Calculated properties

Within r²SCAN-D4//ωB97X-D3(BJ), the gas-phase dissociation SeMePh → SeMe + Ph (remark: not checked against measurements) is found to have a D_0 of 2.98 eV.

Within ωB97X-D3(BJ), the activated complex of the gas-phase oxygen transfer Pt(PF3)3 + N2O → PtO(PF3)3 + N2 (S = 1 pathway, step 1 of 2) is found to have an interatomic distance R(N-O) for the bond cleaved during the reaction of 1.23 Å, a bond order (Mayer) of the N–O bond broken on going from reactants to products of 1.41, a r(Pt–O) for the bond made in the reaction of 2.57 Å and a Mayer bond index of the Pt-O bond that the reaction creates of 0.16.

gaseous Ru(chd) (name: (1,3-cyclohexadiene)ruthenium) was studied in binary-encounter-Bethe (BEB) theory on Hartree-Fock orbitals with an ωB97M-V threshold (remark: not checked against measurements), where its 8 eV total electron ionisation (EI) cross-section equals 0.456 Å².

Within RPBE on r²SCAN+rVV10 geometries, (0001)-oriented wurtzite Ga0.67Sc0.33N between short-circuited zirconium-terminated ZrN(111) electrodes (8-cation-layer film, minority cations ordered in zigzag chains, rocksalt ZrN electrodes strained to the film lattice, monodomain) (remark: the same calculation in HSE06 missed its lab check; an interface reacted; carriers spilled into the film in r2SCAN+rVV10, so barriers and fields reflect a pinned band edge, not the interface) is found to have a conduction-band offset from the electrode Fermi level (P away from the interface) of -0.02 eV, an n-type SBH (polarization into the interface) of 1.20 eV, a Φp (P pointing away from the interface) of 3.18 eV and a φBp at the interface where P points from the film into the electrode of 1.96 eV.